DFT results

SiCl$_{2}$F$_{2}$(ads) → SiCl$_{2}$F(ads) + F(ads) on CoSi$_{2}$(110) with mixed Co/Si termination by harmonic transition-state theory on RPBE//rev-vdW-DF2 (remark: DFT didn't follow the whole path) -> log10 of the backward rate constant in s⁻¹ (300 °C, per site at unit coverages) -0.7, log10 of the reaction probability per collision from the gas (300 °C) -17.3
one In atom on free-standing pristine monolayer h-BN, at 4% biaxial tension by rev-vdW-DF2 on r²SCAN+rVV10 geometries (remark: not checked against measurements) -> barrier to pass through the sheet from where it lands 8.04 eV
F-terminated monoclinic HfO$_{2}$(001) (7.6 bridging F/nm²), intact adsorbed iPrOH, surface concentration Γ = 0.95 nm⁻² by r²SCAN on r²SCAN+rVV10 geometries (remark: one of several forms of this termination; the surface is metastable, as it has a lower form) -> shift of the vacuum level by the adsorbate (relative to the adsorbate-free surface) -0.82 eV
perovskite PbTiO3 with 1 Zr for Ti in 8 formula units, stress-free, space group P4mm, pseudocubic axes a ≤ b ≤ c by PBEsol on r²SCAN+rVV10 geometries (remark: not checked against measurements; functionals give different forms of the perovskite cell) -> mean Born effective charge of Zr along a 6.13 e, mean Born effective charge of Zr along b 6.13 e, mean Born effective charge of Zr along c 5.92 e, mean Born effective charge of O along a -3.25 e, mean Born effective charge of O along b -3.25 e, mean Born effective charge of O along c -2.88 e
non-crystalline In–Ga–Zn oxide with [In]:[Ga]:[Zn] = 2:3:1, O atom (bonded to 1 In, 1 Ga and 1 Zn; 3.05 Å from the defect) at an O vacancy holding one H (charge -1; as H on metal; the missing O was bonded to 1 In, 2 Ga and 1 Zn; nearest metals In at 1.6 Å, Ga at 2.0 Å, Ga at 2.1 Å, Zn at 2.7 Å and Ga at 3.5 Å) by r2SCAN (remark: not checked against measurements; a learned potential made the glass; it may ionize in a larger cell; metals trap two of the electrons, and in HSE06 such forms are almost never as stable as charge +1; without the cell's charged background, about 0.2 eV higher per unit of positive charge; with the core hole its sign may differ) -> initial-state O 1s binding-energy shift (relative to its element's mean in the defect-free film) -0.47 eV, initial-state O 1s binding-energy shift (relative to the same atom without the defect) 0.08 eV
a-As$_{2}$Se$_{3}$, reaction As-Se + NH3 → As-NH2 + H-Se of one molecule with one As-Se bond, one typical bond, r = 2.41 Å, θ(As–Se–As) = 94°, nearest neighbors of attacked As: 3 Se, of leaving Se: 2 As by PBE0-D3(BJ) on r²SCAN+rVV10 geometries (remark: not checked against measurements; a learned potential made the glass; other bonds change too) -> energy of the molecule beside the bond before it reacts (relative to the free gas and the empty glass) -0.50 eV
molybdenum phosphide (MoP) in P$\bar{6}$m2, B bound to the Mo vacancy, B with 3 P and 3 Mo neighbors by PBEsol on rescaled r²SCAN geometries (remark: not checked against measurements) -> binding energy of interstitial B to the vacancy (positive if they attract, without zero-point energy) 0.75 eV, binding energy of interstitial B to the vacancy (positive if they attract, with zero-point energy from r2SCAN) 0.75 eV
initially bare Mo(110), then modified (added H: 21.5 per nm²), recoil ejection of MoH from the surface, kick along the outward normal to the group MoH as a whole with ligands that it shared with its neighbours, which has 10 Mo-Mo, 3 Mo-H and 1 H-Mo bonds to the surface and whose Mo lies 1.17 Å below the highest atom, 0.84 nm² cell at 0 K, one trajectory after a recoil of 10.29 eV by r²SCAN molecular dynamics -> gain in potential energy (at 13.2 fs) 1.18 eV, gain in potential energy (at 23.99 fs) 2.18 eV, gain in potential energy (at 36.86 fs) 3.14 eV, gain in potential energy (at 52.11 fs) 4.34 eV, gain in potential energy (at 67.51 fs) 5.64 eV, gain in potential energy (at 87.31 fs) 7.36 eV
non-crystalline In–Ga–Zn oxide with [In]:[Ga]:[Zn] = 3:2:1, O atom (bonded to 3 Ga; 3.41 Å from the defect) at interstitial H (charge -1; as a hydroxyl; nearest metals Ga at 2.3 Å, Zn at 2.6 Å, In at 2.7 Å, Ga at 2.7 Å and Ga at 3.0 Å) by HSE06 on r²SCAN geometries (remark: such values missed their lab check; a learned potential made the glass; it may ionize in a larger cell; metals trap two of the electrons, and in HSE06 such forms are almost never as stable as charge +1) -> quadrupole coupling C_Q of ¹⁷O 5.80 MHz
gas-phase dissociative electron attachment e⁻ + YCl3(NMe3) → YCl2(NMe3) + Cl⁻ by r²SCAN-D4//ωB97X-D3(BJ) (remark: not checked against measurements) -> thermochemical threshold energy at 0 K 2.13 eV
adsorbate-free Ni(111), O atom (in CO; bonded to C) of reacted Mo(CO)6 (split into C5MoO5 (on Ni) and CO (on Ni)), surface concentration Γ = 1.20 nm⁻² by r²SCAN on r²SCAN+rVV10 geometries (remark: other products may be lower) -> Bader charge of O (ground state) -1.07 e, Bader charge of O (with the core hole, counting its charge) -0.71 e, adsorbate's gain of Bader electrons with the core hole (which overstates the charge transfer) 0.96
rhombohedral lanthanum aluminate in R$\bar{3}$c, vanadium replacing Al, ground-state structure at each charge state q by r2SCAN (remark: rough, as the host's stress is far from linear; not checked against measurements) -> lowest principal value of the elastic dipole (positive if it expands the crystal) (charge +2, Fermi level at the valence band top) 3.2 eV, middle principal value of the elastic dipole (positive if it expands the crystal) (charge +2, Fermi level at the valence band top) 3.2 eV, highest principal value of the elastic dipole (positive if it expands the crystal) (charge +2, Fermi level at the valence band top) 3.5 eV
bixbyite yttrium oxide, Ge$_{\mathrm{Y}}$-V$_{\mathrm{O}}$, ground-state structure at each charge state q by DD-r²SCAN (remark: not checked against measurements) -> lowest principal value of the elastic dipole (positive if it expands the crystal) (charge +1, Fermi level at the valence band top) -10.4 eV, middle principal value of the elastic dipole (positive if it expands the crystal) (charge +1, Fermi level at the valence band top) -6.1 eV, highest principal value of the elastic dipole (positive if it expands the crystal) (charge +1, Fermi level at the valence band top) -3.4 eV
Pd2Al3 in P-3m1, free-standing 0.58 nm diameter [2-1-10] nanowire, 7 atoms per repeat, as Al4Pd3 by PBEsol + non-self-consistent spin-orbit coupling on rescaled r²SCAN geometries -> density of states at the Fermi level 0.632 states/(eV atom)
Pb-substituted 3C-SiC (F-43m) at a doping level of 3.0×10²¹ atoms/cm³ (6.25% of C lattice positions), neutral dopants in a periodic supercell, undoped r2SCAN lattice parameters, without SOC by r2SCAN (remark: not checked against measurements; the doped cell is a semimetal; the valence band edge is ill-defined) -> calculated mean energy of the second-lowest impurity band in the gap (above the valence band edge) 0.97 eV, calculated bottom of the second-lowest impurity band in the gap (above the valence band edge) 0.63 eV, calculated top of the second-lowest impurity band in the gap (above the valence band edge) 1.39 eV, filling of the second-lowest impurity band in the gap 99 %, share on Pb of the second-lowest impurity band in the gap 31 %, share on Pb's neighbors of the second-lowest impurity band in the gap 20 %
bare Nb(110) substrate, ordered monolayer of the thiol C8H18S (R-SH → RS* + ½ H2, R = octyl), packing density 5.21 molecules/nm², 2 per supercell by optB88-vdW on rev-vdW-DF2 geometries (remark: not checked against measurements; noisy by about 0.05 eV) -> work function of the uncoated surface 4.72 eV